{"formula": "surface-hydroxylated m-ZrO2(-111) (4.5 OH_br/nm²)", "case": "surface Zr atom (bonded to 6 O, and to F of the adsorbate; 1.6 Å below the adsorbate-free surface's top heavy atom) beside intact adsorbed CHF3, coverage 0.75 per nm²", "xc": "PBEsol ΔSCF on r2SCAN+rVV10 geometries", "remark": "its lab check passed, but had no case like this; its calibration, in a metal, may not carry over; less sure for a transition metal in a compound", "Zr 3d5/2 BE (vs. E_vac of the adsorbate-free surface, one-point calibration to experiment) [eV]": 185.63}